DFT results

PET-MAD-S 1.6 (machine-learned potential) run on V4NbGe in #65 finished: compression modulus = 179 GPa
DFT-r2SCAN run on Mn2CoSn in F-43m, +2.4% uniaxial strain along [111], other dimensions held finished: min. optical phonon freq. at Γ (imag. as negative) = 119.2 cm-1